DFT results

When cubic SnTiBa<sub>2</sub>O<sub>6</sub> (space group Fm-3m) is calculated with an independent-particle absorption spectrum (r2SCAN, shifted to G0W0's gap), the birefringence at 230 nm is 0.000, the index of refraction at 230 nm is 3.34 and the computed blueshift of the optical absorption onset from the electronic band gap is 0.11 eV.